ordered SrSe0.8Te0.2 in I4/m | GGA-PBEsol (remark: without LO-TO splitting) | highest Γ-point phonon frequency 170 cm^-1
V7Ru5 in Cmmm | PET-MAD-S 1.6 (machine-learned potential) (remark: without LO-TO splitting) | highest Γ-point phonon frequency 296 cm^-1
rubidium manganese mercury chloride (Rb2MnHgCl6) in Fm-3m | MACE-MPA-0 (machine-learned potential) (remark: not the ground state; without LO-TO splitting) | highest Γ-point phonon frequency 248 cm^-1
InGaBP3 in Cm | PET-OMAD-S+D3(BJ) (machine-learned potential) (remark: without LO-TO splitting) | highest Γ-point phonon frequency 708 cm^-1
Cu-Zn compound CuZn8 in I4/mmm | GGA-PBEsol (remark: without LO-TO splitting) | highest Γ-point phonon frequency 177 cm^-1
Rh-Pd compound Rh2Pd13 in P-1 | GGA-PBEsol (remark: without LO-TO splitting) | highest Γ-point phonon frequency 227 cm^-1
magnesium cadmium zinc telluride (MgCdZn3Te5) in Cm | PET-OMAD-S (machine-learned potential) (remark: without LO-TO splitting) | highest Γ-point phonon frequency 265 cm^-1
Zr3Co2Ga4 in C2/m | GGA-PBEsol (remark: without LO-TO splitting) | highest Γ-point phonon frequency 301 cm^-1
Ca-Pt-Au compound Ca6Pt5Au in Immm | GGA-PBEsol (remark: without LO-TO splitting) | highest Γ-point phonon frequency 238 cm^-1
titanium iridium silicide (Ti2IrSi2) in C2/m | PET-OMAD-S (machine-learned potential) (remark: without LO-TO splitting) | highest Γ-point phonon frequency 509 cm^-1
Nb6WRh in I4/mmm | GGA-PBEsol (remark: without LO-TO splitting) | highest Γ-point phonon frequency 245 cm^-1
Y-Cu-Zn compound YCu4Zn2 in I4/mmm | PET-MAD-S 1.6 (machine-learned potential) (remark: without LO-TO splitting) | highest Γ-point phonon frequency 272 cm^-1